DFT-PBEsol predicts that ordered Ge1.5Si1.5N4 (space group Cc, no. 9) has a min. Si–1NN distance of 1.737 Å and a maximum distance from Si to its first-shell neighbors of 1.784 Å. DFT-PBEsol predicts that PtPd2NiSi4 (space group Pm) has a min. Si–1NN distance of 2.346 Å and a maximum distance from Si to its first-shell neighbors of 2.844 Å. DFT-PBEsol gives ordered Sn0.5Si0.5O2 (space group P21, no. 4) a min. Si–1NN distance of 1.614 Å and a maximum distance from Si to its first-shell neighbors of 1.642 Å. DFT-PBEsol predicts that CoPtPd2Si4 (space group Pm, no. 6) has a min. Si–1NN distance of 2.307 Å and a maximum distance from Si to its first-shell neighbors of 2.640 Å. DFT-PBE predicts that GeSi2N4 (space group Pm, no. 6) has a min. Si–1NN distance of 1.728 Å and a maximum distance from Si to its first-shell neighbors of 1.773 Å. DFT-PBE predicts that Ir2CoNiSi4 (space group Pm, no. 6) has a min. Si–1NN distance of 2.314 Å and a maximum distance from Si to its first-shell neighbors of 2.752 Å. DFT-r2SCAN predicts that RuCo3NiSi10 (space group Cm) has a min. Si–1NN distance of 2.278 Å and a maximum distance from Si to its first-shell neighbors of 2.932 Å. DFT-PBE gives ordered Ge0.75Si1.25C (space group Pm, no. 6) a min. Si–1NN distance of 1.850 Å and a maximum distance from Si to its first-shell neighbors of 2.546 Å. DFT-PBEsol gives Al2GeSiO7 (space group Cm, no. 8) a min. Si–1NN distance of 1.594 Å and a maximum distance from Si to its first-shell neighbors of 1.694 Å. DFT-PBEsol gives ordered Hf0.5Zr0.5NiSi2 (space group Pm, no. 6) a min. Si–1NN distance of 2.343 Å and a maximum distance from Si to its first-shell neighbors of 2.917 Å.